Computed values

Crystal	Space group	Functional	σ$_{abs}$ at the first C K-edge XAS peak (BSE) [Mb]
Ho$_{2}$O$_{2}$(CN$_{2}$)	No. 164	the Bethe-Salpeter equation for an X-ray absorption spectrum (on r2SCAN's bands)	14.3
K$_{2}$Cd(CO$_{3}$)$_{2}$	No. 166	the Bethe-Salpeter equation for an X-ray absorption spectrum (on r2SCAN's bands)	8.50
C$_{2}$F$_{6}$	No. 12	the Bethe-Salpeter equation for an X-ray absorption spectrum (on r2SCAN's bands)	17.8